## intermetallic Cr4Fe8AlGa3 [P-43m]
r2SCAN results
calculated band gap: 0.0 eV

## Cd4MgS3Se2 [Cm], Bi atom occupying a Cd lattice site (next to 4 Se), 1 in 12
rev-vdW-DF2 results
remark: doubtful: the moment doesn't fit the electron count, so bands are partly filled on this k-mesh
net spin magnetization integrated over the cell: 0.877 Bohr magnetons
maximum atom-resolved spin moment: 0.267 Bohr magnetons